Ca1 In2 Te4 U1 [P2/m] by r2SCAN+rVV10 -> mean atomic volume 34 Å³ per atom
Cl8 K4 Na1 Rb3 [R-3m] by r2SCAN+rVV10 -> hole eff. mass (ab plane) 3.7 m0, c-axis hole effective mass 3.8 m0
C6H4AgNO2 [P21/c] by r2SCAN+rVV10 -> electric field gradient V_zz at Ag -21.5 ×10²¹ V/m², Ag quadrupolar asymmetry parameter η_Q 0.35, electric field gradient V_zz at N -6.05 ×10²¹ V/m², N quadrupolar asymmetry parameter η_Q 0.21, magnitude of C_Q(N) 2.99 MHz, highest N NQR frequency 2.40 MHz
Sr2Pd2Ga [Fdd2] by r2SCAN -> imaginary part of the interband dielectric function at 3 eV 6.8, imaginary part of the interband dielectric function at 5 eV 4.5
Cr1 F6 Fe1 Tl1 [Cc] by r2SCAN+U shifted to the HSE06 gap -> optical absorption edge at 1 μm⁻¹ (direct transitions only) 4.21 eV, theoretical absorption onset energy minus bandgap 0.88 eV, optical absorption edge at 10 μm⁻¹ (direct transitions only) 6.07 eV, direct optical absorption coefficient α at λ = 589 nm 0.00 per μm, ideal solar conversion efficiency of a 0.5 micron thick PV cell without phonon-assisted absorption 0.0 %
CaLa2Mn3O9 [P-3c1] by r2SCAN+U -> mean net atomic charge of Ca from Bader analysis 1.62 e, mean net atomic charge of La from Bader analysis 2.16 e, mean net atomic charge of Mn from Bader analysis 1.87 e, mean net atomic charge of O from Bader analysis -1.28 e
K3Sr2PdO6 [C2/m] by r2SCAN -> magnetization 0.060 T, spin polarization at the Fermi level -100 %
Y2Cu2O5 [Pnma] by r2SCAN -> elastic tensor component C44 41.2 GPa, elastic tensor component C55 55.8 GPa, elastic tensor component C66 44.2 GPa